Calculated properties

| Formula | Symmetry | Theory | Result |
|---|---|---|---|
| niobium vanadium iron antimonide (NbVFe2Sb2) | Pm, no. 6 | r2SCAN | Fe–Sb nearest-neighbor distance 2.48 angstrom; V–Fe nearest-neighbor distance 2.49 angstrom; Nb–Fe nearest-neighbor distance 2.55 angstrom |
| Ca6AgZn5 | Cmmm | r2SCAN | Ca–Zn nearest-neighbor distance 3.13 angstrom; Ca–Ag nearest-neighbor distance 3.17 angstrom |
| lithium actinium manganese oxide (LiAc2MnO6) | Fm-3m, no. 225 | r2SCAN+U | Mn–O nearest-neighbor distance 1.88 angstrom; Li–O nearest-neighbor distance 2.02 angstrom; Ac–O nearest-neighbor distance 2.76 angstrom |
| Y2IrSi | Amm2 | r2SCAN | Ir–Si nearest-neighbor distance 2.47 angstrom; Y–Ir nearest-neighbor distance 2.96 angstrom; Y–Si nearest-neighbor distance 3.00 angstrom |
| Cr-Pd-Au compound CrPd3Au12 | P4/mmm, no. 123 | r2SCAN | nearest-neighbour spacing d(Au–Au) 2.87 angstrom; Pd–Au nearest-neighbor distance 2.87 angstrom; Cr–Au nearest-neighbor distance 2.88 angstrom |
| Mg3Ti3In2 | Pm | r2SCAN | nearest-neighbour spacing d(Ti–Ti) 2.89 angstrom; Ti–In nearest-neighbor distance 2.95 angstrom; Mg–Ti nearest-neighbor distance 2.97 angstrom; nearest-neighbour spacing d(Mg–Mg) 2.98 angstrom |
| ordered NbW1.5Mo0.5 | Cmmm, no. 65 | r2SCAN | W–Mo nearest-neighbor distance 2.74 angstrom; Nb–W nearest-neighbor distance 2.76 angstrom |
| La8SiBi5 | I-4 | r2SCAN+rVV10 | La–Si nearest-neighbor distance 3.05 angstrom; La–Bi nearest-neighbor distance 3.25 angstrom |
| strontium lead selenide (SrPb3Se4) | I4/mmm, no. 139 | r2SCAN+rVV10 | Pb–Se nearest-neighbor distance 3.08 angstrom; Sr–Se nearest-neighbor distance 3.08 angstrom |
| La-Mg-Ga compound La2MgGa | P4/mmm, no. 123 | r2SCAN | La–Ga nearest-neighbor distance 3.34 angstrom; La–Mg nearest-neighbor distance 3.34 angstrom |
| Zr-Au-Al compound ZrAu3Al2 | P63/mmc, no. 194 | r2SCAN | Au–Al nearest-neighbor distance 2.61 angstrom; Zr–Au nearest-neighbor distance 2.93 angstrom |
| Ca-Pd compound Ca5Pd4 | Pnma, no. 62 | r2SCAN | nearest-neighbour spacing d(Pd–Pd) 2.70 angstrom; Ca–Pd nearest-neighbor distance 2.87 angstrom |
| sodium lithium iridium fluoride (NaLiIrF6) | P-31c, no. 163 | r2SCAN | Ir–F nearest-neighbor distance 1.95 angstrom; Li–F nearest-neighbor distance 2.03 angstrom; Na–F nearest-neighbor distance 2.29 angstrom |
| Li-Tl-Pb compound Li4Tl3Pb | I4/mmm, no. 139 | r2SCAN | Li–Tl nearest-neighbor distance 3.00 angstrom; Li–Pb nearest-neighbor distance 3.02 angstrom |
| KThO(AsO4) | C2/c, no. 15 | r2SCAN | As–O nearest-neighbor distance 1.69 angstrom; Th–O nearest-neighbor distance 2.17 angstrom; K–O nearest-neighbor distance 2.58 angstrom |
| La-Y-Pt compound LaY3Pt2 | Pmc21, no. 26 | r2SCAN | Y–Pt nearest-neighbor distance 2.81 angstrom; La–Pt nearest-neighbor distance 2.89 angstrom |